First-principles data

inward diffusive transport of sulfur at the stepped (10-15)-oriented Ru surface, 1.0 × 10¹⁴ S atoms/cm², from the preferred adsorption site to the preferred site up to 2.15 Å below the surface
functional: rev-vdW-DF2
remark: not checked against measurements; the saddle leads to a state with a displaced host atom
overall energy barrier without zero-point correction: 4.78 eV
zero-point energy (ZPE) contribution to the activation barrier: 0.01 eV
pre-exp. factor (300 °C): 2e+12 s⁻¹

amorphous SiO2 with 1.4 free OH per nm², etch step (*O)3SiF + HF(g) + NH3(g) → (*O)2SiF2 + *OH + NH3(g) (HF breaking the Si-O back bond, with NH3 as the proton's relay), at the Si that starts bonded to F at 1.58, O at 1.62, O at 1.64 and O at 1.66 Å, whose 1.66 Å bond breaks, 1.45 nm² cell
functional: r2SCAN+rVV10
remark: this method missed its lab check on barriers; a barrierless path may exist; a higher saddle may lie on the way; one patch of a glass that a learned potential made; one site of one small amorphous model; other bonds change too; the saddle covers only a later part of the step; the surface is metastable, as it has a lower form
effective barrier (largest energy rise from an earlier to a later state along the pathway, including desorption): 0.61 eV